crystal	space group	method	net spin moment [μB/atom]
NbMnCo3Si	R3m	r2SCAN meta-GGA	1.13
RbAgSiTe3	C2/m	r2SCAN+rVV10	0.00
Mg3Cu2	P4132	DFT-LDA	0.00
InSb2Se3S3	P-3m1	r2SCAN+rVV10	0.00
Ga9Ge2SiBiAs5	C2	r2SCAN meta-GGA	0.00
TaPtAl	F-43m	r2SCAN meta-GGA	0.00
KY2AuO5	P4/mbm	r2SCAN meta-GGA	0.00
MgPtO2(OH)2	C2/c	r2SCAN meta-GGA	0.00